First-principles data

Calculations on the tetragonal AgAuZr4 (110) surface [P4/mmm] (9.2 Å thin film) with MS-B86bl yield an E_vac − EF of 3.56 eV.